| Crystal | Symmetry | System | Theory | Remark | Result |
|---|---|---|---|---|---|
| SnZnS2 | - | 2D sheet | HSE06 | doubtful | ionisation energy 4.53 eV |
| Ga2B2P3Sb | P3m1 | - | revTPSS | - | density of states within about 0.4 eV of the Fermi energy 0.203 states/eV per atom |
| monoclinic TiSnO4 | P2/c | (1+1) SL | LAK | - | cell volume per atom 11.3 Å^3/atom |
| orthorhombic Ni2MnFe | Pmma | (2+2) SL | PBEsol | not the ground state | cell volume per atom 10.6 Å^3/atom |